First-principles data

crystal  system  method  shortest bond length between an N atom of the adsorbate and an Ga atom of the surface [Å]  largest C-N bond length change, adsorbed minus free molecule [Å]
pyridine adsorbed on hydroxylated β-Ga2O3(010), with 5.8 terminal OH and 5.8 bridging OH per nm²  intact molecule, surface coverage 0.73 nm^-2  r²SCAN+rVV10  2.18  0.010